When a Ga atom (bonded to 4 O; 3.67 Å from the defect) at an O vacancy holding two H (charge +2; as one H on metal and a hydroxyl; the missing O was bonded to 2 Ga and 1 Zn; nearest metals Ga at 1.8 Å, Ga at 1.9 Å, Zn at 3.2 Å, Ga at 3.4 Å and Ga at 3.5 Å) in amorphous ternary oxide containing gallium and zinc in a mole ratio of 2 to 1 is calculated with r2SCAN (remark: such values missed their lab check; a learned potential made the glass), the nuclear quadrupole coupling constant C_Q of ⁷¹Ga is -16.0 MHz and the asymmetry η_Q of the quadrupole coupling tensor is 0.36.

We ran r2SCAN on a Ga atom (bonded to 5 O; 2.97 Å from the defect) at interstitial H (charge -1; as a hydroxyl; nearest metals Ga at 2.4 Å, Ga at 2.4 Å, Ga at 2.5 Å, Ga at 3.0 Å and Ga at 3.2 Å) in amorphous Ga2O3 (remark: such values missed their lab check; a learned potential made the glass; metals trap two of the electrons) and found that its nuclear quadrupole coupling constant C_Q of ⁷¹Ga is 23.5 MHz and its asymmetry η_Q of the quadrupole coupling tensor is 0.50.

When a Ga atom (bonded to 4 O; 3.02 Å from the defect) at an O vacancy (charge 0; the missing O was bonded to 1 In and 2 Ga; nearest metals In at 1.8 Å, Ga at 1.8 Å, Ga at 3.0 Å, Ga at 3.1 Å and Ga at 3.5 Å) in amorphous ternary oxide containing indium and gallium in a mole ratio of 1 to 5 is calculated with HSE06 on r2SCAN geometries (remark: such values missed their lab check; a learned potential made the glass), the nuclear quadrupole coupling constant C_Q of ⁷¹Ga is 26.0 MHz.

We ran r2SCAN on a Ga atom (bonded to 4 O and 1 H; to 4 O without the defect; 1.76 Å from the defect) at interstitial H (charge -1; as H on metal; nearest metals Zn at 1.6 Å, Ga at 1.8 Å, Ga at 2.7 Å, Ga at 2.8 Å and Ga at 2.8 Å) in amorphous ternary oxide containing gallium and zinc in a mole ratio of 5 to 1 (remark: such values missed their lab check; a learned potential made the glass; usually not the lowest form at this charge) and found that its nuclear quadrupole coupling constant C_Q of ⁷¹Ga is 15.2 MHz and its asymmetry η_Q of the quadrupole coupling tensor is 0.13.

When a Ga atom (neighbours O at 1.85, 1.89, 1.94 and 2.00 Å; H at 1.63 Å; nearest metal Ga at 3.09 Å; 1.63 Å from the defect) at interstitial H (charge -1; as H on metal; nearest metals Ga at 1.6 Å, Zn at 1.8 Å, Ga at 2.8 Å, Ga at 2.9 Å and Ga at 3.0 Å) in a-In–Ga–Zn–O with cation ratio In:Ga:Zn = 1:4:1 is calculated with LAK on r2SCAN geometries (remark: such values missed their lab check; a learned potential made the glass; usually not the lowest form at this charge), the nuclear quadrupole coupling constant C_Q of ⁷¹Ga is 22.1 MHz and the asymmetry η_Q of the quadrupole coupling tensor is 0.77.

When a Ga atom (bonded to 4 O at 1.81 to 1.87 Å) in amorphous ternary oxide containing gallium and zinc in a mole ratio of 1 to 2 (melt-quench model no. 3, without defects) is calculated with HSE06 on r2SCAN geometries (remark: such values missed their lab check; a learned potential made the glass), the nuclear quadrupole coupling constant C_Q of ⁷¹Ga is -15.2 MHz.